HSE06 run on B1 HfN, +0.8% uniaxial strain along [111] finished: calculated band gap = 0.00 eV [measured: unstrained HfN (Fm-3m): band gap 0 eV (a metal, no gap)]
HSE12 run on delta′-NbN (P63/mmc), +0.8% uniaxial strain along [0001] finished: calculated band gap = 0.00 eV [measured: unstrained NbN (phase not stated): band gap 0 eV (a metal, no gap)]